Formula, Symmetry, Case, Method, Remark, Result
trigonal SnSi5C4Ge2, #156, -, DFT-LDA, -, density of states within about 0.4 eV of the Fermi level 0.162 states/eV per atom
monoclinic TiSn3S7Se, #8, "neutral S_i center, 24-atom cell, μ_i = μ_i(pure element)", LAK, doubtful: it includes the strain energy of another functional's geometry, formation energy 1.1 eV
orthorhombic CaGa (100), #63, slab thickness = 5.9 Å, DFT (PBEsol), -, surface energy 0.8 J/m²
ZrTaW2Si8, C222, -, DFT (PBE), doubtful: it includes the strain energy of another functional's geometry, energy of mixing from ZrWSi4 and TaWSi4 in the F222 structure 0.051 meV/atom